Simulation summary

Within PET-OMat-S (machine-learned potential), NiHfAs in P6_3/mmc is found to have a lowest Γ-point phonon frequency excluding acoustic modes (imaginary reported as negative) of 91.37 cm⁻¹.

KPdS6Br in P312 was studied in SevenNet-0 (machine-learned potential), where its lowest Γ-point phonon frequency excluding acoustic modes (imaginary reported as negative) equals -148.5 cm⁻¹.

Within MACE-MPA-0 (machine-learned potential), Zn2Mg2STe3 in Pmm2 (on the lattice of Mg2Cd2STe3) is found to have a lowest Γ-point phonon frequency excluding acoustic modes (imaginary reported as negative) of -45.07 cm⁻¹.

Within DFT (PBEsol), K2CsI3 in P-3m1 is found to have a lowest Γ-point phonon frequency excluding acoustic modes (imaginary reported as negative) of 37.68 cm⁻¹.

Na3As-type K3As was studied in DFT (PBEsol), where its lowest Γ-point phonon frequency excluding acoustic modes (imaginary reported as negative) equals 47.35 cm⁻¹.

Ga2CuRu in P4/mmm was studied in PET-OMAD-S (machine-learned potential), where its lowest Γ-point phonon frequency excluding acoustic modes (imaginary reported as negative) equals 52.66 cm⁻¹.

Within MACE-MPA-0 (machine-learned potential), Au6As2O6SeS in R3 (on the lattice of Ag6As2O6SeS) is found to have a lowest Γ-point phonon frequency excluding acoustic modes (imaginary reported as negative) of 31.25 cm⁻¹.

AlGa3P2As2 in Fmm2 (+1.8% shear strain between [010] and [001]) was studied in r2SCAN meta-GGA, where its lowest Γ-point phonon frequency excluding acoustic modes (imaginary reported as negative) equals 98.70 cm⁻¹, its direction-averaged optical dielectric constant equals 9.597 and its n_avg (long-wavelength limit, mean over directions) equals 3.098.